Simulation summary

At the LAK on r2SCAN geometries level, Ge-substituted AlN (P63mc, Al-site dopant fraction 2.78%, dopant concentration 1.3×10²¹ cm⁻³) (periodically repeated neutral dopants, lattice constants fixed at the undoped r2SCAN values, no SOC) (remark: not checked against measurements) shows a theoretical mean energy of the majority-spin impurity band in the gap (above the valence band edge) of 3.96 eV, a theoretical bottom of the majority-spin impurity band in the gap (above the valence band edge) of 3.79 eV, a theoretical top of the majority-spin impurity band in the gap (above the valence band edge) of 4.03 eV, a filling of the majority-spin impurity band in the gap of 100 %, a share on Ge of the majority-spin impurity band in the gap of 35 % and a share on Ge's neighbors of the majority-spin impurity band in the gap of 51 %. According to PBEsol (partly with r2SCAN force constants) + T-matrix and Boltzmann transport, the C_i defect in β-Si3N4 (q = -2, n_def = 1 × 10²⁰ cm⁻³, no scattering by free carriers) (remark: the same calculation in r2SCAN missed its lab check on dopants that give free carriers; the defect's scattering is probably a little low; this method makes the pure crystal's conductivity far too high) has a mean phonon-defect scattering rate from the force-constant change alone (2 THz) of 2.2 ns⁻¹, a mean phonon-defect scattering rate from the force-constant change alone (3 THz) of 19 ns⁻¹, a mean phonon-defect scattering rate from the force-constant change alone (4 THz) of 33 ns⁻¹, a mean phonon-defect scattering rate from the force-constant change alone (6 THz) of 110 ns⁻¹, a mean phonon-defect scattering rate from the force-constant change alone (8 THz) of 140 ns⁻¹ and a mean phonon-defect scattering rate from the force-constant change alone (12 THz) of 140 ns⁻¹. According to r2SCAN, wurtzite ZnO with 25% Be on the cation sublattice ((0001) thin film, +1% epitaxial strain, one Zn36Be12O48 SQS supercell, lowest unconstrained path found for ferroelectric switching of 48 f.u.) (remark: not checked against measurements) has a switching barrier of 51.4 meV per formula unit. According to PBEsol ΔSCF on r2SCAN+rVV10 geometries, a surface Ga atom (bonded to 3 O, and to N of the adsorbate; 0.2 Å below the adsorbate-free surface's top heavy atom; one of 3 alike) beside intact adsorbed HfCp(NMe2)3 on bare β-Ga2O3(010) (coverage 0.73 per nm²) (remark: its lab check passed, but had no case like this; the surface is metastable, as it has a lower form; partly dissociated, with a bond stretched by over 18%; a bond of the surface opens) has a core-level Ga 2p3/2 binding-energy shift (relative to the substrate's own line) of -0.12 eV. At the HSE06 level, a regular O atom (as a self-trapping site) near the interface of amorphous HfO2 on amorphous InGaZn4O7 (distance to interface 1 = 3.7 Å, in a-HfO2, Hf coordination number 2) (remark: one site in one model; a metastable level; this method missed its lab check; includes rebonding) shows a vertical level above valence band of amorphous InGaZn4O7 (charge +1 to 0) of 2.80 eV, a relaxation energy after the vertical transition (charge +1 to 0) of 1.70 eV and a mass-weighted displacement ΔQ between the charge states (+1/0) of 7.4 amu^½ Å. According to r2SCAN on HSE06 geometries, the Mg_Hf-W_Hf associate in HfZrO4 (space group Pc, #7) (polar orthorhombic phase, Hf and Zr in alternate (001) planes, charge -1, spin 1/2, about C1 symmetry, nucleus: O with 2 Zr at 2.13 to 2.22 Å, 1 W at 2.15 Å and 1 Mg at 2.16 Å, 2.15 Å from the atom with the most spin) (remark: in a test radical the isotropic part was over 25% off the all-electron value) has an isotropic ¹⁷O hyperfine coupling a of -4.39 MHz and an axial ¹⁷O hyperfine coupling b (A∥ = a + 2b) of -4.24 MHz. According to r2SCAN+rVV10, the reaction Si-O + HCl → Si-Cl + H-O of one molecule with one Si-O bond in amorphous SiOₓ with x = 1.5 (modelled as Si44O66) (at one 1.66 Å bond picked for a low transition state, with the attacked Si bonded to 3 O and 1 Si, and the leaving O to 2 Si at an angle of 121° to the bond) (remark: the glass is a bond-switching model; rough, as the saddle's unstable mode wasn't resolved; a higher saddle may lie on the way) has a zero-point correction to the transition-state energy (relative to the free gas and the empty glass) of 0.12 eV. According to transition-state theory on rev-vdW-DF2//r2SCAN+rVV10, the reaction Ge2H6(g) → Ge2H5* + H* (dissociative adsorption) at two top atoms that face each other across a trough (bare Si and bare Si) on otherwise H-covered Si(110) (1.25 nm² cell) (remark: r2SCAN+rVV10 missed its lab check on barriers; a barrierless path may exist) has a log10 of the rate of crossing the barrier in s⁻¹ (from the gas at 1 Torr, per free site, 400 °C) of 4.3, a log10 of the rate of crossing the barrier in s⁻¹ (from the gas at 1 Torr, per free site, 600 °C) of 3.7, a log10 of the rate of crossing the barrier in s⁻¹ (from the gas at 1 Torr, per free site, 800 °C) of 3.3 and a log10 of the rate of crossing the barrier in s⁻¹ (from the gas at 1 Torr, per free site, 1000 °C) of 3.1.